[transition-state theory on rev-vdW-DF2//r2SCAN+rVV10 (no better than guessing on published processes)] pristine Ru(0001) against a methylated amorphous SiO2 model of SiOCH bearing 2.8 Si-CH3 and 1.4 OH groups per nm², initial uptake of tricarbonyl(1,3-cyclohexadiene)ruthenium after the inhibitor butylphosphonic acid (100 Pa; a layer with a one-molecule gap in each cell wherever it stays, which leaves SiOCH with none), under 10 Pa of precursor (remark: this method missed its lab check on sticking probabilities; first steps on ideal surfaces, not a film's selectivity; one patch of a glass that a learned potential made; the limits are for a further step that takes 1 s or no time; the slab may have a lower form; this approach missed its lab check on selectivity; uptake on Ru(0001) is rough): lower limit of log10 of the uptake-rate ratio Ru(0001)/SiOCH at 150 °C = -18.4, lower limit of log10 of the uptake-rate ratio Ru(0001)/SiOCH at 250 °C = -15.2, upper bound for the uptake rate on Ru(0001) relative to that on SiOCH, as log10, at 150 °C = -16.0, upper bound for the uptake rate on Ru(0001) relative to that on SiOCH, as log10, at 250 °C = -13.4